First-principles data

Crystal, System, Method, Remark, Result
α-cristobalite SiO2(101) with 4.9 single silanols per nm², "band of the O-H stretch of weakly hydrogen-bonded OH bonded to Si (the lower in wavenumber of 2 such; 4 modes per cell), 1.6 nm² cell", r²SCAN+rVV10, -, bond length averaged over the stretching bonds 0.968 Å; bond-projected interatomic force constant in Cartesian coordinates 47.0 eV/Å²; length of the H···O hydrogen bond 2.29 Å
β-Si₃N₄(0001) with NH₂ and NH coverages of 6.0 and 6.0 nm⁻², "band of the less bonded N-H stretch of hydrogen-bonded NH2 bonded to Hf and Si (one mode per cell) at the reacting site before the step N-H* + N-HfCl3* → (N)2HfCl2* + HCl (earlier: HfCl4 binds at N-H and loses Cl as HCl), computational cell 1.5 nm² in area", PBEsol, -, bond length averaged over the stretching bonds 1.029 Å
(2×1)-reconstructed Si(100) surface with each dimer atom capped by a single H, "band of the C-H stretch of CH2 bonded to C and N (the 2nd highest in wavenumber of 4 such; 3 modes per cell) at the reacting site after the step Si-H* + Hf(NEt2)4 → Si-Hf(NEt2)3* + HNEt2, computational cell 1.2 nm² in area", r²SCAN+rVV10, the product may have lower forms, bond length averaged over the stretching bonds 1.102 Å; bond-projected interatomic force constant in Cartesian coordinates 27.0 eV/Å²
"Ru(0001)-(2×2)-O (hcp hollow, 1/4 ML)", "band of the symmetric Ru-O stretch of O bonded to three Ru and Ti (the higher in wavenumber of 2 such; one mode per cell) at the reacting site after the step TiCl4 → TiCl3* + Cl*, computational cell 1.0 nm² in area", r²SCAN+rVV10, the product may have lower forms, bond length averaged over the stretching bonds 2.181 Å; bond-projected interatomic force constant in Cartesian coordinates 2.5 eV/Å²